{"compound": "ZnO (P63mc) with Tl on 6.25% of the Zn sites (2.6×10²¹ cm⁻³)", "system": "periodic array of neutral dopants, at the undoped r2SCAN lattice, site symmetry 3m", "method": "r²SCAN", "remark": "not checked against measurements", "mean nearest-neighbor distance of Tl [Å]": 2.208, "shortest nearest-neighbor distance of Tl [Å]": 2.194, "longest nearest-neighbor distance of Tl [Å]": 2.249, "displacement of Tl from the lattice site [Å]": 0.10, "mean nearest-neighbor distance of the replaced atom in the undoped host [Å]": 1.973}